compound & symmetry & method & mean distance from Cd to its 4 nearest neighbours [Å] & mean distance from Zn to its 4 nearest neighbours [Å] \\
\hline
Ca4ZnCdAs4 & Cm & r²SCAN & 2.703 & 2.599 \\